Computed values

Q: What does r2SCAN meta-GGA give for CeN in Fm-3m (+0.5% biaxial strain in the (111) plane)?
A: The Fermi-surface average of v_F is 2.278 10⁵ m/s, the strain energy per atom is 0.514 meV per atom and the mean biaxial stress (tension positive) is 1.388 GPa.

Q: What does B1WC give for HfS6SnTi in R-3?
A: The calculated min. direct gap is 1.669 eV.

Q: What does HISS give for Ba2MnP2O8 in C2/m (+1.6% biaxial strain in the (001) plane)?
A: The calculated E_g is 4.61 eV.

Q: What does HSE06 hybrid DFT give for AgF6Na2Tl in R3 ((11-20)-plane biaxial strain: -3%)?
A: The calculated min. direct gap is 2.883 eV, the strain energy per atom is 5.383 meV per atom and the mean biaxial stress (tension positive) is -1.665 GPa.

Task: estimate the PET-OMat-S (machine-learned potential) result for GaIn3O16Ta4 in C2.
Answer: G_H 67.94 GPa, Young's modulus (Voigt–Reuss–Hill average) 179.9 GPa, Poisson's ratio (Voigt–Reuss–Hill average) 0.324, v_L (polycrystal) 5.732 km/s, shear sound speed (polycrystalline) 2.924 km/s and Debye characteristic temperature from elastic data 424.4 K

Task: estimate the rSCAN result for AgGa in Pm-3m.
Answer: heat of formation 0.11 eV atom⁻¹

Q: What does r2SCAN+rVV10 give for W2CrSe4Te2 in P3m1 (at 4 GPa)?
A: The unit cell dimension a is 3.305 Å, the length of lattice vector c is 19.78 Å, the crystallographic density D_x is 8.795 g/cm^3, the ⟨d_NN⟩ is 2.543 Å, the min. W–1NN distance is 2.527 Å and the longest W bond length in the first coordination shell is 2.529 Å.

Q: What does vdW-DF-C09 give for C5Si6Sn in P3m1 (at 1 gigapascals)?
A: The density of electronic states g(E) within roughly 0.4 eV on either side of the Fermi level is 0.245 states/eV per atom.

Task: estimate the MS-B86bl result for In2S4Sn in Cmcm (remark: doubtful: it includes the strain energy of another functional's geometry).
Answer: heat of formation -0.39 eV atom⁻¹

Task: estimate the DFT (PBEsol) result for ZrPdSi in P63mc.
Answer: density of electronic states g(E) within roughly 0.2 eV on either side of the Fermi level 0.280 states/eV per atom, G_H 74.89 GPa, Young's modulus (Voigt–Reuss–Hill average) 194.5 GPa, energy relative to the Pnma phase 144.6 meV per atom, Poisson's ratio (Voigt–Reuss–Hill average) 0.299 and v_L (polycrystal) 5.900 km/s

Task: estimate the r2SCAN+rVV10 result for CMo2N3Nb2 in P3m1 (uniaxial strain ε = +2.4% along [0001]).
Answer: calculated E_g 0.00 eV

Q: What does PET-OMat-S (machine-learned potential) give for CuAu-ordered CuGaS2?
A: The G_H is 35.67 GPa, the Young's modulus (Voigt–Reuss–Hill average) is 92.61 GPa, the elastic modulus C11 is 134.5 GPa, the elastic modulus C12 is 34.44 GPa, the elastic modulus C13 is 60.93 GPa and the elastic modulus C33 is 107.4 GPa.